Calculated properties

| crystal | space group | case | theory | result | lab value |
|---|---|---|---|---|---|
| orthorhombic Mg7S6Se | Imm2 | - | r2SCAN meta-GGA | density 2.271 g/cm^3; mean nearest-neighbour distance 2.455 Å; lattice constant a 4.026 Å; b 28.20 Å; unit-cell parameter c 5.686 Å; average nearest-neighbor distance at the 4-coordinate Mg site 2.466 Å | - |
| monoclinic HfPtS2Se2 | C2/m | - | PBE+D3(BJ) | density 7.825 g/cm^3; mean nearest-neighbour distance 2.488 Å; b 3.664 Å; unit-cell parameter c 6.016 Å; cell angle beta (conventional cell) 112.4 deg; average nearest-neighbor distance at the 6-coordinate Hf site 2.586 Å | - |
| trigonal Pt2SSe2Te | P3m1 | - | PBE+D3(BJ) | density 9.564 g/cm^3; mean nearest-neighbour distance 2.563 Å; lattice constant a 3.590 Å; unit-cell parameter c 11.01 Å; average nearest-neighbor distance at the 6-coordinate Pt site 2.577 Å | - |
| hexagonal NaGaSe2 | P-6m2 | - | PBE+D3(BJ) | density 3.879 g/cm^3; mean nearest-neighbour distance 2.596 Å; lattice constant a 3.778 Å; unit-cell parameter c 17.36 Å; average nearest-neighbor distance at the 4-coordinate Na site 2.903 Å | - |
| tetragonal TlLi2CuO2 | I4mm | - | DFT (PBEsol) | density 7.029 g/cm^3; mean nearest-neighbour distance 2.035 Å; lattice constant a 3.865 Å; unit-cell parameter c 9.924 Å; average nearest-neighbor distance at the 13-coordinate Tl site 2.923 Å | - |
| portlandite CaH2O2 | - | - | r2SCAN+rVV10 | density 2.348 g/cm^3; mean nearest-neighbour distance 1.246 Å; lattice constant a 3.572 Å; unit-cell parameter c 4.742 Å; average nearest-neighbor distance at the 6-coordinate Ca site 2.362 Å | density 2.24 g/cm³ (portlandite), a = 3.593, c = 4.918 Å (hexagonal, powder, phase in biochar gasified at 600 C, XRD Rietveld refinement) |
| cubic Ru3Pt | Pm-3m | - | DFT (PBEsol) | density 15.09 g/cm^3; mean nearest-neighbour distance 2.686 Å; lattice constant a 3.799 Å; average nearest-neighbor distance at the 12-coordinate Ru site 2.686 Å | - |
| Li3OCl | Pm-3m | - | DFT-LDA | density 2.232 g/cm^3; mean nearest-neighbour distance 2.043 Å; lattice constant a 3.774 Å; average nearest-neighbor distance at the 2-coordinate Li site 1.887 Å | a = 3.91 Å (antiperovskite) |
| Ta3Sn | Pm-3n | +1.2% biaxial strain in the (001) plane | DFT (PBEsol) | density 14.87 g/cm^3; mean nearest-neighbour distance 2.699 Å; minimum distance from Ta to its nearest neighbors 2.604 Å; d_max from Ta to its first coordination shell 3.257 Å; out-of-plane strain normal to (001) -1.043 % | - |
| TaWSn2S8 | Pmm2 | - | r2SCAN+D3(BJ) | density 5.571 g/cm^3; mean nearest-neighbour distance 2.469 Å; lattice constant a 3.418 Å; b 12.06 Å; unit-cell parameter c 6.210 Å; average nearest-neighbor distance at the 6-coordinate W site 2.421 Å | - |
| LiS | P63/mmc | - | DFT (PBEsol) | density 2.048 g/cm^3; mean nearest-neighbour distance 2.355 Å; lattice constant a 3.938 Å; unit-cell parameter c 9.421 Å; mean first-shell distance at the S site 2.148 Å | - |
| hexagonal TaGe | P63/mmc | - | DFT (PBE) | density 9.484 g/cm^3; mean nearest-neighbour distance 2.559 Å; lattice constant a 4.476 Å; unit-cell parameter c 5.118 Å; average nearest-neighbor distance at the 4-coordinate Ta site 2.572 Å | - |